DFT results

According to vdW-DF-cx, Ti2GeC MAX phase in P63/mmc has a lattice constant a of 3.063 Å and a lattice constant c of 12.873 Å. When it is measured, a = 3.07, c = 12.93 Å (MAX phase).